DFT results

r2SCAN+rVV10 gives a C atom (in C3H9HfNO; bonded to 3 H and C) of the adsorbed product of the step (O)2Hf(NEtMe)2* + H2O → (O)2Hf(NEtMe)(OH)* + HNEtMe (earlier: Hf(NEtMe)4 binds at O-H and loses NEtMe as HNEtMe, then the grafted group loses NEtMe as HNEtMe to another O-H) on amorphous SiO2 with 4.1 OH groups/nm² (0.69 nm⁻² coverage) (remark: one small patch, and a learned potential made the glass; the surface is metastable, as it has a lower form; the product may have lower forms) a carbon–hydrogen bond length of 1.09 Å, a d(C–C) of 1.52 Å and a vertical offset Δz from the highest non-H atom of the pre-adsorption surface of 0.9 Å.